In experiments on GeO2 (phase not stated), the formation enthalpy is -131.7 kcal/mol, or -1.904 eV/atom (298 K).
Task: estimate the TM result for α-PbO2-type GeO2.
Answer: formation enthalpy -1.78 eV per atom

Q: What does r2SCAN+rVV10 give for FeCoRu2Ga4 (No. 107) (remark: doubtful: it includes the strain energy of another functional's geometry)?
A: The formation enthalpy is -0.21 eV per atom.

Q: What does SCAN+rVV10 give for Mg2Sc4SnSi3 (No. 38) (remark: doubtful: it includes the strain energy of another functional's geometry)?
A: The formation enthalpy is -0.67 eV per atom.

Q: What does r²SCAN give for Gd2CuPtAl8Ge4 (No. 12)?
A: The formation enthalpy is -0.58 eV per atom.

Task: estimate the HSE result for anti-PbCl2-type Rb2Te.
Answer: formation enthalpy -1.10 eV per atom

Q: What does MS0 give for MgLa2N2 (No. 139) (remark: doubtful: it includes the strain energy of another functional's geometry)?
A: The formation enthalpy is -1.09 eV per atom.

Task: estimate the SCAN+rVV10 result for Y3PTe2 (No. 164) (remark: doubtful: it includes the strain energy of another functional's geometry).
Answer: formation enthalpy -1.67 eV per atom

Q: What does GGA-PBEsol give for AgSn4 (No. 68)?
A: The formation enthalpy is -0.02 eV per atom.

Q: What does r2SCAN+D3(BJ) give for V2Te3 (No. 12)?
A: The formation enthalpy is -0.36 eV per atom.

Q: What does r²SCAN give for CaZnTeO5 (No. 15)?
A: The formation enthalpy is -1.90 eV per atom.

Q: What does GGA-PBEsol give for SnGeSi4 (P3m1)?
A: The formation enthalpy is 0.09 eV per atom.

Task: estimate the DFT-LDA result for Ga3Al5As6Sb2 (No. 160).
Answer: formation enthalpy -0.30 eV per atom

Task: estimate the GGA-PBEsol result for GdFe2B2 (No. 139).
Answer: formation enthalpy -0.47 eV per atom

Task: estimate the r2SCAN-L result for Hf3Mn2Pd (P4/mmm) (remark: doubtful: it includes the strain energy of another functional's geometry).
Answer: formation enthalpy -0.36 eV per atom

Task: estimate the r²SCAN result for TiP4 (No. 65).
Answer: formation enthalpy -0.37 eV per atom

Q: What does GGA-PBEsol give for Hf3TiC4 (No. 64)?
A: The formation enthalpy is -0.41 eV per atom.

Task: estimate the r2SCAN+SOC result for TiCuSb (No. 139) (remark: doubtful: it includes the strain energy of another functional's geometry).
Answer: formation enthalpy -0.27 eV per atom

Q: What does r²SCAN give for Ag6P2TeS7 (Pm)?
A: The formation enthalpy is -0.23 eV per atom.

Task: estimate the OFR2 result for YScC3N6 (No. 8).
Answer: formation enthalpy -0.84 eV per atom

Task: estimate the SCAN+rVV10 result for Al8As3PSb4 (No. 166) (remark: doubtful: it includes the strain energy of another functional's geometry).
Answer: formation enthalpy -0.11 eV per atom

Q: What does MS2 give for Be4SeO7 (R3) (remark: doubtful: it includes the strain energy of another functional's geometry)?
A: The formation enthalpy is -1.24 eV per atom.

Q: What does TM give for V3Cr3W2 (No. 5) (remark: doubtful: it includes the strain energy of another functional's geometry)?
A: The formation enthalpy is -0.03 eV per atom.

Q: What does DFT-LDA give for BaCu2InSe2S2 (No. 42) (remark: doubtful: it includes the strain energy of another functional's geometry)?
A: The formation enthalpy is -0.74 eV per atom.

Q: What does PET-OMat-S+D3(BJ) (machine-learned potential) give for K2AlGaSe4 (C2)?
A: The formation enthalpy is -1.03 eV per atom.